DFT results

When a self-trapped hole (STH) in anhydrite (CaSO4) (Cmcm, no. 63) is calculated with DFT-r2SCAN, the trapping energy E_trap is 0.80 eV, the level position above the VBM is 2.23 eV and the distortion energy E_dist is 1.43 eV.
We ran DFT-r2SCAN on a self-trapped hole (STH) in RuTe2 (Pa-3, no. 205) (remark: no self-trapped carrier was found) and found that its trapping energy E_trap is 0.00 eV.
When a self-trapped electron in Ba2LaAg5S6 (C2/m) is calculated with DFT-r2SCAN (remark: no self-trapped carrier was found), the trapping energy E_trap is 0.00 eV.
When a self-trapped hole (STH) in MgMoTeO6 (P21212, no. 18) is calculated with r²SCAN+rVV10, the trapping energy E_trap is 0.55 eV, the level position above the VBM is 1.45 eV, the distortion energy E_dist is 0.90 eV and the hopping barrier is 0.15 eV.
When a self-trapped electron in GeIrSe (P21) is calculated with DFT-r2SCAN (remark: no self-trapped carrier was found), the trapping energy E_trap is 0.00 eV.
When a self-trapped hole (STH) in BaO2 (C2/c, no. 15) is calculated with DFT-r2SCAN, the trapping energy E_trap is 0.92 eV, the level position above the VBM is 2.20 eV, the distortion energy E_dist is 1.28 eV and the hopping barrier is 0.25 eV.
We ran DFT-r2SCAN on a self-trapped electron in rock-salt YN (Fm-3m) (remark: no self-trapped carrier was found) and found that its trapping energy E_trap is 0.00 eV.
We ran r²SCAN+rVV10 on a self-trapped hole (STH) in Mg2Sn2As3P (C2, no. 5) (remark: no self-trapped carrier was found) and found that its trapping energy E_trap is 0.00 eV.
We ran r²SCAN+rVV10 on a self-trapped hole (STH) in S2I2O11 (P21/c, no. 14) and found that its trapping energy E_trap is 0.92 eV, its level position above the VBM is 2.47 eV, its distortion energy E_dist is 1.55 eV and its hopping barrier is 0.45 eV.
We ran DFT-r2SCAN on a self-localized electron in Sr2TaN3 (C2/c, no. 15) and found that its trapping energy E_trap is 0.22 eV, its energy level below the conduction band minimum is 0.98 eV, its distortion energy E_dist is 0.76 eV and its hopping barrier is 0.10 eV.
When a self-localized electron in cubic SrTiO3 (Pm-3m, no. 221) is calculated with DFT-r2SCAN (remark: The perfect crystal gains by a distortion that a defect or a carrier set off in another calculation, so it is probably unstable at 0 K, and these numbers are for the undistorted form; no self-trapped carrier was found), the trapping energy E_trap is 0.00 eV.
When a self-localized electron in Ga7Se10 (R32, no. 155) is calculated with r²SCAN+rVV10 (remark: no self-trapped carrier was found), the trapping energy E_trap is 0.00 eV.